α-cristobalite SiO2(101) with 4.9 single silanols per nm², surface O atom (bonded to H and Si, and to Hf of the adsorbate; 0.1 Å above the adsorbate-free surface's top heavy atom) beside the adsorbed product of the step O-Hf(C5H5)(NMe2)2* + H → O-Hf(C5H5)(NMe2)* + HNMe2 (earlier: HfCp(NMe2)3 binds at O-H and loses NMe2 as HNMe2), coverage 0.61 per nm² by HSE06 ΔSCF on r²SCAN+rVV10 geometries (remark: its lab check passed, but had no case like this; the product may have lower forms; less sure, as electrons probably drifted into a level that the hole pulls down) => EB(O 1s) (adsorbate-free surface E_vac = 0, calibrated to one experimental line) 539.11 eV, ΔEB(O 1s) relative to the substrate line 1.16 eV
clean m-HfO₂(1̄11), surface O atom (bonded to 2 Hf, and to Si of the adsorbate; 0.1 Å above the adsorbate-free surface's top heavy atom) beside reacted SiH3(NiPr2) (split into C6H16NSi (on O) and H (on Hf)), areal coverage of 0.76 per square nanometer by PBEsol ΔSCF on r²SCAN+rVV10 geometries (remark: its lab check passed, but had no case like this; other products may be lower) => EB(O 1s) (adsorbate-free surface E_vac = 0, calibrated to one experimental line) 536.56 eV, ΔEB(O 1s) relative to the substrate line 0.91 eV
a-Al₂O₃ (7.2 OH/nm²), surface O atom (bonded to H and Al, and to B of the adsorbate; 0.5 Å below the adsorbate-free surface's top heavy atom) beside reacted B2H6 (rearranged), areal coverage of 0.90 per square nanometer by r²SCAN ΔSCF on r²SCAN+rVV10 geometries (remark: its lab check passed, but had no case like this; one small patch, and a learned potential made the glass; the surface is metastable, as it has a lower form; other products may be lower) => EB(O 1s) (adsorbate-free surface E_vac = 0, calibrated to one experimental line) 538.80 eV, ΔEB(O 1s) relative to the substrate line 2.76 eV, O 1s core-level shift excluding final-state screening, relative to the same line of the substrate 1.79 eV, relaxation contribution to the O 1s chemical shift with respect to the substrate peak 0.97 eV